DFT results

## iPrOH adsorbed on bare rutile SnO2(110), 0.78 intact molecules per nm²
rev-vdW-DF2//r²SCAN+rVV10 results
remark: depends on the slab's thickness
adsorption energy (negative if bound): -1.81 eV

## H2O(ads) on a-Al2O3, OH site density 7.2 /nm², 0.90 intact molecules per nm²
RPA@PBEsol//r²SCAN+rVV10 results
remark: not checked against measurements; one small patch, and a learned potential made the glass; the surface is metastable, as it has a lower form
adsorption energy (negative if bound): -0.69 eV